DFT results

Calculations on beta-TaNO (+0.75% uniaxial deformation along [100]) with LDA yield a maximum first-shell bond length around oxygen of 2.134 Å and an average lateral strain of -0.196 %. With PBEsol+D3, we obtain for Sn$_{2}$S$_{3}$Se in No. 6 (remark: doubtful: it includes the strain energy of another functional's geometry) an energy relative to the ordered P21/m structure of 0.711 meV atom⁻¹. Calculations on Cu2MgSiSe4 in P-3m1 with GGA-PBE yield an enthalpy of formation of -0.2 eV per atom. With LDA, we obtain for SnGe$_{3}$Si$_{2}$N$_{8}$ in No. 6 a computed band gap of 2.2 eV. With SevenNet-0 (machine-learned potential), we obtain for LuTaO$_{4}$ in No. 65 an enthalpy of formation of -3.3 eV per atom. With PET-OMat-S (machine-learned potential), we obtain for Ge$_{4}$S$_{5}$Te$_{3}$ in No. 8 (remark: doubtful: it relaxed to a cell whose proportions differ from the given one's by over 8%) an enthalpy of formation of -0.1 eV per atom. Calculations on TiMoN$_{2}$ in No. 194 with GGA-PBE yield a N(E) within ~0.2 eV of E$_{F}$ of 0.608 states/eV per atom, a polycrystalline shear modulus in the Voigt-Reuss-Hill approximation of 206.6 GPa, an E$_{VRH}$ of 505.9 GPa, an elastic modulus C$_{11}$ of 530.9 GPa, an elastic modulus C$_{12}$ of 177.1 GPa and an elastic modulus C$_{13}$ of 153.5 GPa. With PET-OMAD-S (machine-learned potential), we obtain for In$_{3}$ScAl$_{2}$N$_{6}$ in No. 8 a lowest q = 0 optical phonon frequency ν$_{opt}$ (minus sign if imaginary) of 87.10 1/cm. With GGA-PBEsol, we obtain for KLaZr$_{2}$O$_{6}$ in No. 123 (under an applied pressure of 10 GPa) a conduction-band effective mass of 0.54 m_0. With PET-OMat-S (machine-learned potential), we obtain for IrCo in No. 194 (+3.6% (0001) biaxial strain) (remark: not the ground state) an E$_{strained}$ − E$_{unstrained}$ of 49.57 meV atom⁻¹ and a mean in-plane normal stress in the tension-positive convention of 16.04 GPa. Calculations on GeSi$_{4}$C$_{7}$ in No. 174 with PET-MAD-S 1.6+D3(BJ) (machine-learned potential) (remark: doubtful: it relaxed to a cell whose proportions differ from the given one's by over 8%; without LO-TO splitting) yield a top zone-centre optical mode of 1182 1/cm. Calculations on HfZr2N3 in C2/m (-1% uniaxial strain along [001]) with r²SCAN yield an a-axis length of 14.08 Å, a unit cell dimension b of 3.234 Å, a unit-cell edge length c of 6.399 Å, a mass density of 9.428 g cm⁻³, a mean nearest-neighbour (NN) spacing of 2.250 Å and a shortest bond length from Zr to its first coordination sphere of 2.259 Å. With GGA-PBEsol, we obtain for IrPt7 in Cmmm (-1.5% biaxial strain in the (001) plane) an a-axis length of 5.449 Å, a unit cell dimension b of 10.88 Å, a unit-cell edge length c of 3.981 Å, a mass density of 21.93 g cm⁻³, a mean nearest-neighbour (NN) spacing of 2.702 Å and a shortest bond length from Pt to its first coordination sphere of 2.695 Å. Calculations on ScGaO$_{3}$ in No. 140 with LDA yield an atomic volume of 10 Å³/atom. With GGA-PBE, we obtain for MnFeNi$_{6}$ in No. 225 an a-axis length of 7.114 Å, a mass density of 8.540 g cm⁻³ and a mean nearest-neighbour (NN) spacing of 2.515 Å. With WC, we obtain for YInAl2N4 in C2/m a computed band gap of 1.9 eV.